Simulation summary

Cr3Si-type Mo3Al, indium dopant on an aluminum site (In_Al), 12.5% In doping; DFT (PBEsol); electronic DOS in a window of about ±0.4 eV centered on the Fermi energy 0.447 states/eV per atom